Calculated properties

Task: estimate the r2SCAN+rVV10 result for Zn4Se3S (Pmm2).
Answer: K0 71 GPa

Task: estimate the DFT-r2SCAN result for ZrTe4 (P4/mcc, tetragonal).
Answer: K0 29 GPa

Q: What does DFT-r2SCAN give for TaPt2Be (P4/mmm)?
A: The K0 is 249 GPa.

Q: What does DFT-r2SCAN give for AgCuIn2Sn2S8 (Imm2, orthorhombic)?
A: The K0 is 74 GPa.

Q: What does r2SCAN+rVV10 give for CdCl2 (R-3m, rhombohedral)?
A: The K0 is 24 GPa.

Task: estimate the DFT-r2SCAN result for TiRhAs (Pnma).
Answer: K0 194 GPa

Q: What does DFT-r2SCAN give for Ca2MgMoO6 (P2_1/c, monoclinic)?
A: The K0 is 149 GPa.

Task: estimate the DFT-r2SCAN result for Y7Cu2Te2 (Imm2, orthorhombic).
Answer: K0 60 GPa

Q: What does r2SCAN+rVV10 give for Na3AsS3 (P2_13, cubic)?
A: The K0 is 27 GPa.

Q: What does r2SCAN+rVV10 give for orthorhombic K3SbS4?
A: The K0 is 19 GPa.

Q: What does DFT-r2SCAN give for BaMn2O4 (Pbcm)?
A: The K0 is 79 GPa.

Task: estimate the r2SCAN+rVV10 result for GdZnSi (P-6m2, hexagonal).
Answer: K0 92 GPa

Task: estimate the r2SCAN+rVV10 result for LaMgGa4 (P6/mmm).
Answer: K0 71 GPa

Q: What does DFT-r2SCAN give for Hf3As (C2/c, monoclinic)?
A: The K0 is 138 GPa.

Q: What does DFT-r2SCAN give for langasite-type La3Ga5ZrO14?
A: The K0 is 134 GPa.

Task: estimate the DFT-r2SCAN result for UCoNi (Imma).
Answer: K0 146 GPa

Task: estimate the DFT-r2SCAN result for W31Ga (Fm-3m, cubic).
Answer: K0 313 GPa

Q: What does r2SCAN+rVV10 give for Ca35AuN12Te18 (P1)?
A: The K0 is 51 GPa.

Task: estimate the r2SCAN+rVV10 result for MgSb2Te4 (R-3m, rhombohedral).
Answer: K0 33 GPa

Q: What does DFT-r2SCAN give for Hf2Mn3Ir (P6_3/mmc, hexagonal)?
A: The K0 is 130 GPa.

Q: What does r2SCAN+rVV10 give for PrCrThN3 (Imm2, orthorhombic)?
A: The K0 is 185 GPa.

Q: What does r2SCAN+rVV10 give for Hg4MnAl2Te8 (I-4m2, tetragonal)?
A: The K0 is 37 GPa.

Q: What does r2SCAN+rVV10 give for Na24Er7ScBr48 (P-1)?
A: The K0 is 22 GPa.

Q: What does DFT-r2SCAN give for Ta4Nb4Ru (C2/m)?
A: The K0 is 206 GPa.